With DFT-r2SCAN, we obtain for K2BaO2 (#164) a volume of 21.2 Å³/atom.